Calculations on an O atom (in O2; bonded to O, and to Si of the surface) of reacted O3 (split into H2NO (with NH2 from the slab, with no bond to the surface) and O2 (on Si)) on SiO2(101) (α-cristobalite, 4.9 NH2 nm⁻²) (coverage = 0.61/nm2) with r2SCAN+rVV10 (remark: one of several forms of this termination; the surface is metastable, as it has a lower form; other products may be lower) yield a bonded O–O distance of 1.42 angstrom, a bond length between adsorbate O and surface Si of 1.66 angstrom and a height z (z = 0 at the top heavy atom of the adsorbate-free surface) of -0.1 angstrom.